Simulation summary

According to PET-OMat-S (machine-learned potential), tungsten phosphide (WP) (P63/mmc) (2.5 GPa, wurtzite starting geometry) has an enthalpy relative to the WC type structure of 749.0 meV/atom.